Computed values

With r2SCAN, we obtain for CuAl2Ru2 (space group P2/c) (2 + 2 superlattice) a volume of 13.5 Å³ per atom. Calculations on TaNbS4 (space group P-3m1) (1 + 1 superlattice) with rVV10 yield a volume of 19.9 Å³ per atom. Calculations on Ba2Cu2AsSb (space group Pmma) with PBEsol yield a volume of 26.2 Å³ per atom. Calculations on Cu3FeSe2S2 (space group P-42m) (2 + 2 superlattice) with r2SCAN yield a volume of 19.9 Å³ per atom. Calculations on rhombohedral Ta2Nb2C3 (space group R-3m) ((2+2) SL) with r2SCAN yield a volume of 12.4 Å³ per atom. Calculations on Sr3Pb3Sn2O2 (space group R-3m) (2 + 2 superlattice) with PBEsol yield a volume of 25.7 Å³ per atom. Calculations on Pt2CuAl3 (space group Cmmm) with r2SCAN yield a volume of 13.9 Å³ per atom. Calculations on cubic BaScN3 (space group Pm-3m) with HISS yield a volume of 15.6 Å³ per atom. Calculations on BaHOCl (space group P63mc) with MACE-MPA-0 (machine-learned potential) yield a volume of 23.2 Å³ per atom. Calculations on tetragonal MgLa2CoCd (space group P4/mmm) with PBEsol yield a volume of 26.3 Å³ per atom. With PET-MAD-S 1.6 (machine-learned potential), we obtain for monoclinic IrRhGe2 (space group P2_1/c) ((2+2) SL) a volume of 15.5 Å³ per atom. Calculations on orthorhombic ZrTiSiGe (space group Pmmm) ((1+1) SL) with PBEsol yield a volume of 16.5 Å³ per atom. With PET-OMat-S (machine-learned potential), we obtain for rhombohedral NaLiPbGeBr3Cl3 (space group R3) ((1+1) SL) a volume of 29.5 Å³ per atom. With PBEsol, we obtain for tetragonal Si2SnGe (space group P-4m2) ((1+1) SL) a volume of 24.0 Å³ per atom. With HSE06, we obtain for V2IrRh (space group Cmmm) (1 + 1 superlattice) a volume of 13.3 Å³ per atom. Calculations on orthorhombic Mo2W2Ir2PtAg (space group Pmm2) ((1+1) SL) with SG4 yield a volume of 14.9 Å³ per atom. Calculations on Mg5Y (space group Cmmm) with PBEsol yield a volume of 24.0 Å³ per atom. With PBEsol, we obtain for monoclinic YFeC2 (space group Cc) a volume of 11.7 Å³ per atom. Calculations on rhombohedral LaPrCu2O6 (space group R-3) ((2+2) SL) with PBEsol yield a volume of 11.2 Å³ per atom. With r2SCAN, we obtain for Sc2Zr3Ti3P4 (space group Pmm2) (1 + 1 superlattice) a volume of 17.1 Å³ per atom. With PBEsol, we obtain for tetragonal BaSrMg2Co2Ga4 (space group P4/mmm) ((1+1) SL) a volume of 20.7 Å³ per atom. With MACE-MPA-0 (machine-learned potential), we obtain for tetragonal Pd2AgZn (space group P4/mmm) a volume of 15.6 Å³ per atom. Calculations on orthorhombic SiGeO4 (space group P222_1) ((2+2) SL) with PBEsol yield a volume of 15.5 Å³ per atom. Calculations on monoclinic Zr2Fe7 (space group C2/m) with PBEsol yield a volume of 13.1 Å³ per atom.